Compound & Symmetry & Case & Method & Remark & Hole effective mass mh* harmonically averaged over directions [m_0] \\
\hline
C4H6N4O3S2 & P-1 & ε_biax = -0.5% in the (100) plane & HSE06+D3(BJ) & doubtful & 6.806 \\